an N vacancy near the interface of SiO2 on Si3N4 (model 2), 4.9 Å into the amorphous Si3N4 from interface 2, at a site bonded to 3 Si by DFT-HSE06 (remark: one site in one model; the carrier is trapped on other atoms nearby; its rebonding leaves an atom further out short of a bond; this method missed its lab check) => Fermi-contact term A$_{iso}$ for Si-29, atom of highest spin density, q = +2 -750.0 MHz
HfZrO$_{4}$ (space group Pc), carbon at the oxygen position complexed with titanium at the hafnium position, polar orthorhombic phase, Hf and Zr in alternate (001) planes, charge -1, spin 1/2, on the O site with 2 Hf and 1 Zr at a mean 2.11 Å, about C1 symmetry, nucleus: O with 1 Hf at 2.02 Å, 1 Ti at 2.09 Å and 1 Zr at 2.14 Å, 2.67 Å from the atom with the most spin by DFT-HSE06 (remark: this charge is never the stable one) => p-orbital spin population in the atom's PAW sphere 0.029 electrons
F⁻-induced W–O bond scission in the WO$_{3}$ model cluster WO$_{2}$(OH)-OWO$_{2}$OH in water, 4 further explicit waters, etchant at 1 mol/L, a path on which the metal first binds the new group by LC-ωPBE-D3(BJ)/SMD//B3LYP-D4 (remark: this method missed its lab check; includes the metal's uptake of water; the metal may hold too few waters; forms with a further bridge, which can be much lower, were left out) => free energy of the pre-reaction complex with respect to the isolated reactants at 25 °C -60.4 kJ mol⁻¹, Gibbs energy of activation for TS1 measured from the separated reactants (W-F formation and H transfer, 25 °C) -40.1 kJ mol⁻¹, ΔG of the first intermediate (bond unbroken, new non-aqua ligand on the metal) vs. separated reactants at 25 °C -90.7 kJ mol⁻¹, relative Gibbs energy of TS2 (hydrogen transfer, 25 °C, separated reactants as zero) -51.1 kJ mol⁻¹, Gibbs free energy change at 25 °C from the separated reactants to the second intermediate, with the bond intact and a new non-water ligand on the metal center -72.1 kJ mol⁻¹, G$_{rel}$ of the 3rd TS (W-O bond-breaking step, T = 25 °C, zero at isolated reactants) -53.9 kJ mol⁻¹
CH$_{3}$CH(CH$_{3}$)OH adsorbed on Rh(111) already carrying 9.9 F adatoms per square nanometre, 1.01 nm² cell by rev-vdW-DF2 => net adsorbate charge (Bader partitioning of the electron density) 0.35 e, work-function difference between the surface with and without the adsorbate -1.30 eV, highest harmonic wavenumber of the adsorbate 3079 cm⁻¹
amorphous oxide with a metal composition of In:Ga:Zn = 3:2:1, O atom (bonded to 3 In; 3.15 Å from the defect) at interstitial H (charge -1; as H on metal; nearest metals In at 1.8 Å, In at 2.2 Å, Zn at 2.8 Å, In at 3.2 Å and Ga at 3.4 Å) by DFT-r2SCAN (remark: not checked against measurements; a learned potential made the glass; usually not the lowest form at this charge; without the cell's charged background, about 0.2 eV higher per unit of positive charge; with the core hole its sign may differ) => O 1s BE shift (initial state only) vs. mean O BE of the defect-free film -0.92 eV, initial-state O 1s core-level shift (CLS) from the same atom's binding energy in the pristine structure -0.31 eV
SiHI$_{2}$ on Si-terminated C54 TiSi$_{2}$(111) with 5.9 preadsorbed I atoms per nm², 1.36 nm² cell by rev-vdW-DF2 (remark: the surface itself rearranges; the layer rearranges into a higher form than its reference, and a lower one may exist; the layer has a lower arrangement that the search missed) => net adsorbate charge (Bader partitioning of the electron density) -0.11 e, work-function difference between the surface with and without the adsorbate 0.09 eV, highest harmonic wavenumber of the adsorbate 2135 cm⁻¹
reaction Ir(C2H4)2(Cp)* → Ir(C2H4)(Cp)* + C2H4* on Ir(211) precovered with 4.4 CO per nm², 1.82 nm² cell by harmonic transition-state theory on rev-vdW-DF2 (remark: this method missed its lab check on clean surfaces' barriers; an adsorbate's ring lies on the surface, and has nearly left its metal; the barrier may be far too high, as the path may not begin at the reactant's lowest pose) => log₁₀ of the forward rate constant k$_{f}$ (s⁻¹) at 200 °C 2.0, log₁₀ of the forward rate constant k$_{f}$ (s⁻¹) at 300 °C 3.7, log₁₀ of the forward rate constant k$_{f}$ (s⁻¹) at 400 °C 4.9, 300 °C reverse rate constant per site at unit coverages, log10(k/s⁻¹) -4.9
Pt(MeCp)Me3 adsorbed on hydroxylated wurtzite ZnO(0001), with 5.6 bridging OH per nm², coverage 0.92 per nm², intact by HSE06-D3//r²SCAN+rVV10 (remark: not checked against measurements; partly dissociated, with a bond stretched by over 18%; the slab has an unscreened polarization field; a bond of the surface opens) => adsorption energy E$_{ads}$ (negative = exothermic) -1.51 eV
a single Sb adatom on hydroxylated α-Al2O3(0001), with 15.3 bridging OH per nm², unreacted with the surface by HSE06+D3(BJ)//r²SCAN+rVV10 (remark: the same calculation in r2SCAN+rVV10 missed its lab check) => adatom adsorption energy vs. free atom, sign chosen so that positive means bound 0.61 eV
the product complex of the gas-phase protolysis AlCl2F + HF → AlClF2 + HCl, singlet by ωB97M-V//ωB97X-D3(BJ) (remark: not checked against measurements) => H$_{rel}$ (298 K, separated reactants as zero) -69.3 kJ mol⁻¹
amorphous In-Ga oxide (In:Ga = 1:2), O atom (bonded to 3 In and 1 Ga; 3.74 Å from the defect) at interstitial H (charge +1; as a hydroxyl; nearest metals Ga at 2.3 Å, In at 2.7 Å, Ga at 3.1 Å, In at 3.3 Å and Ga at 3.3 Å) by LAK on r²SCAN geometries (remark: such values missed their lab check; a learned potential made the glass) => nuclear quadrupole coupling constant C_Q of ¹⁷O 1.89 MHz
carbon substituting for oxygen together with added hydrogen near the amorphous SiO$_{2}$/amorphous InGaZnO$_{4}$ interface, 6.7 Å into the amorphous InGaZnO4 from interface 2 by DFT-r2SCAN (remark: one site in one model; one charge is only metastable; the glass itself may hold the carrier; the passivant doesn't stay bonded at the defect; a nearby site is lower; a lower state of another sort isn't counted; includes a wider rearrangement of the stack; an unsure charge correction; its depth differs with its charge; the same calculation in HSE06 missed its lab check) => (+7/+5) charge transition level above the VBM of amorphous InGaZnO$_{4}$ 1.72 eV, (+7/+3) charge transition level above the VBM of amorphous InGaZnO$_{4}$ 1.67 eV
the product complex of the gas-phase ligand exchange Ni(CH2CHCH2)Cp + SiCl(CH3)3 → NiCpCl + Si(CH2CHCH2)(CH3)3, singlet by r²SCAN-D4//ωB97X-D3(BJ) (remark: not checked against measurements) => H$_{rel}$ (298 K, separated reactants as zero) 12.5 kJ mol⁻¹
Pt(CH2CHCH2)2 adsorbed on Si-terminated PtSi(011) (axes b < a < c) precovered with 3.8 CH2CHCH2 per nm², 1.58 nm² cell by rev-vdW-DF2 (remark: the layer rearranges into a higher form than its reference, and a lower one may exist) => shortest interfacial Pt–Si bond, adsorbate Pt to surface Si 2.42 Å, shortest Pt_ads–Pt_surf distance 2.87 Å, shortest interfacial C–Si bond, adsorbate C to surface Si 1.90 Å, longest Pt–C bond in the adsorbed species 2.37 Å, r$_{max}$(C–C), adsorbate-internal bonds 1.50 Å
porous methylated silica glass (SiCOH) containing two CH3 groups per three Si (modeled by Si$_{27}$C$_{18}$O$_{45}$H$_{54}$), reaction Si-CH3 + H2S → Si-SH + CH4 of one molecule with one Si-CH3 bond, at one 1.84 Å bond picked as typical, with the attacked Si bonded to 3 O and 1 C, and the leaving C to 3 H and 1 Si at angles of 110°, 111° and 111° to the bond, with the molecule beside it, before it reacts by r²SCAN+rVV10 (remark: the glass is a bond-switching model) => partial charge of the attacked silicon from Bader analysis 3.15 e, Bader charge q(C) of the leaving atom -0.76 e, net atomic charge of the molecule's S from Bader analysis 0.01 e, net atomic charge of the transferred H from Bader analysis -0.01 e
amorphous Ga2O3, O atom (neighbours Ga at 1.84 Å (which has 4 O), Ga at 1.87 Å (5 O), Ga at 2.06 Å (5 O)), defect-free, quenched sample 7, 1 eV broadening, energy scale calibrated to ZnO's measured peak by LAK with a full core hole on r²SCAN geometries (remark: such values missed their lab check; a learned potential made the glass) => photon energy at which the O K-edge absorption cross section first reaches 0.25 Mb 532.52 eV, O K-edge XAS centroid (528–548 eV) 538.80 eV, O K-edge XANES peak energy (peak 1 of 3) 535.7 eV, position of the 2nd of 3 oxygen K-edge absorption peaks 537.7 eV, energy position of peak 3 of 3 in the O K-edge absorption spectrum 539.1 eV
orthorhombic Sb2Se3 (space group Pnma), Au on Sb's site, on the 4c site with 6 Se neighbours at a mean 2.95 Å by DFT-HSE06 (remark: a charge may not be stable; unreliable, as a larger cell changes the relaxation energy greatly) => Franck-Condon shift d$_{FC}$ for capture of an electron by a center of charge -1 0.47 eV, mean phonon energy ħω for electron capture at q = -1 12 meV
Zr solute atom at the [1-10]-axis Σ3 symmetric tilt CSL boundary on the (112) plane of bcc W, one solute atom per 0.74 nm² by DFT-PBEsol (remark: only its sign in r2SCAN was checked against measurements) => change in Griffith work of interfacial separation per solute atom (Rice-Wang, negative if embrittling), solute at the energetically preferred site on either fracture surface -1.40 eV
rhombohedral Sb$_{2}$Te$_{3}$, interstitial palladium atom by DFT-HSE06 (remark: a lower state may be missing; a further charge may be stable; this method missed its lab check) => only stable charge state 0.00 e
interstitial F at the metastable form of the coincidence interface of Si-terminated NiSi2(111) with N-terminated TiN(111), one solute atom per 0.88 nm², matched at 7:12 surface cells, rotated by 10.9°, TiN strained by -2.8% and -2.8% by DFT-r2SCAN (remark: not checked against measurements; an idealized interface, with no sites tried inside the TiN; the clean interface may be only metastable; the fracture surfaces are metastable; the conductor would break within itself first) => E$_{seg}$,FS (interstitial site in bulk NiSi$_{2}$, solute on the NiSi$_{2}$ fracture surface, negative if favourable) -4.40 eV
polar orthorhombic (Pca21) HfO2 with Mg on 3.12% of the cation sites, compensating vacancies on 1.56% of the O sites and uncompensated vacancies on 1.56% of the O sites, stress-free, one quasi-random Hf31MgO62 cell by DFT-r2SCAN (remark: not checked against measurements) => ε$_{r}$^S (static, mean) 21.5, mean optical dielectric constant 4.79, low-frequency dielectric constant along [100], the long axis, at constant strain 18.9, ε$_{22}$(0), electronic plus ionic, at fixed strain 23.0, polar-axis (c) static dielectric constant, strain-clamped 22.5
SnS$_{2}$-supported ZrSSe layer (S-Zr-Se bottom to top) in the registry halfway between AbC AcB and AbC BaC, sites lettered from the bottom, anions in capitals, strained to a common lattice by HSE06-D3(BJ) on r²SCAN+rVV10 geometries (remark: not checked against measurements) => potential step (top vacuum minus bottom vacuum) -36.9 mV
excess hydrogen atom in a-Ti$_{47}$N$_{33}$O$_{20}$, mean over cells, no tunneling by RPBE + harmonic transition-state theory on rescaled r²SCAN geometries and vibrations (remark: not checked against measurements; for H in metallic glasses such barriers are mostly above the measured ones; a learned potential made the glass; may be off by several orders of magnitude) => log10 of the diffusion coefficient in m²/s at 25 °C -33.1, log10 of the diffusion coefficient in m²/s at 100 °C -27.7, log10 of the diffusion coefficient in m²/s at 400 °C -18.1
Mo$_{3}$Al (space group Pm-3n), cadmium at the molybdenum position, rich limits set by the pure elements or spontaneous vacancies, ignoring other compounds by optB86b-vdW on r²SCAN geometries (remark: not checked against measurements) => solution energy of Cd under Mo-rich conditions, relative to bulk Cd 2.57 eV, solution energy of Cd under Al-rich conditions, relative to bulk Cd 2.27 eV